Simulation summary

1. LaRuFeP2 (lanthanum ruthenium iron phosphide) (I-4m2, No. 119): mTASK electronic density of states near the Fermi level (within about 0.2 eV) 0.562 states/eV per atom
2. NaSrBO3 (P21/c, No. 14), Pb-for-Na substitution, substitution level 1/8: HSE computed largest E_g near the Fermi energy 3.060 eV, computed HOMO-LUMO energy gap ΔE_HL 1.478 eV, net μ_spin per cell 1 μB, largest atomic spin magnetic moment 0.161 μB